DFT results

Q: What does HSE06 give for orthorhombic C1 Ge3 Si2 in Imm2, #44 (+1% biaxial strain in the (001) plane, other dimensions held)?
A: The energy difference ΔE with respect to the unstrained lattice is 2.699 meV atom⁻¹ and the mean biaxial stress (tension positive) is 2.375 GPa.

Task: estimate the PET-OMat-S (machine-learned potential) result for tetragonal Mg3 Sn1 Te4 in P4/mmm, #123.
Answer: bulk modulus B 44 GPa